DFT results

With HISS, we obtain for a threefold-coordinated C atom with one dangling bond and three Si neighbours, near the interface between SiO2 and the polar (0001) and (000-1) faces of 4H-SiC (model no. 3) (0.8 Å into the 4H-SiC from interface 2, the C face, (000-1), of 4H-SiC against SiO2, total charge +1, reaction: C-H + H on an anion → bare C + H2) (remark: one path at one site in one model; an end point may not be fully relaxed; the same calculation in HSE06 missed its lab check) an initial-state energy vs. neutral dangling bond plus gaseous H2 plus a hole at EV of 4H-SiC of -2.25 eV, a TS energy w.r.t. neutral DB + H2(g) + h⁺ at E_VBM(4H-SiC) of 0.38 eV and a ΔE_final relative to neutral dangling bond alone, H2 in the gas phase and a hole at the valence band maximum of 4H-SiC of 0.24 eV.